When HfSnSi2O8 (I-4m2) (-0.5% biaxial strain in the (001) plane) is calculated with DFT-PBEsol, the strain normal to the (001) plane is 0.326 %. We ran DFT (r2SCAN) on Zr₂Hf₃O₁₀ (I4/mmm, #139) (biaxially strained by +3% in the (001) plane) and found that its strain normal to the (001) plane is -0.958 %. We ran DFT (r2SCAN) on SrRuO3 (I4/mcm) (-3% biaxial strain in the (001) plane) and found that its strain normal to the (001) plane is 2.737 %. We ran DFT-PBEsol on rutile-type ZrO₂ (biaxially strained by -0.75% in the (001) plane) and found that its strain normal to the (001) plane is 0.504 %. When Cu₂CaO₂ (I4₁/amd, #141) (biaxially strained by +1% in the (001) plane) is calculated with DFT-PBE (remark: doubtful), the strain normal to the (001) plane is -0.656 %. When Pd₃Co₂Si₁₀ (I4/mmm, #139) (biaxially strained by -0.8% in the (001) plane) is calculated with DFT-PBEsol, the strain normal to the (001) plane is 1.208 %. When TiHf₂SiO₈ (I4̄m2, #119) (biaxially strained by +2% in the (001) plane) is calculated with DFT (LDA), the strain normal to the (001) plane is -1.218 %. We ran DFT-PBEsol on In₂CaSi₂ (P4mm, #99) (biaxially strained by +1% in the (001) plane) and found that its strain normal to the (001) plane is -0.627 %. We ran DFT-PBEsol on Na₆AsPSe₈ (P4̄, #81) (biaxially strained by +0.75% in the (001) plane) and found that its strain normal to the (001) plane is -0.596 %. We ran DFT-PBEsol on tetragonal rutile VO₂ (biaxially strained by +1% in the (001) plane) and found that its strain normal to the (001) plane is -0.712 %. We ran DFT-PBE on In3GaP4 (P-4m2) (+0.8% biaxial strain in the (001) plane) and found that its strain normal to the (001) plane is -0.804 %. When Co₃Pt₃Fe₂ (P4mm, #99) (biaxially strained by +2.4% in the (001) plane) is calculated with DFT-PBEsol, the strain normal to the (001) plane is -3.050 %.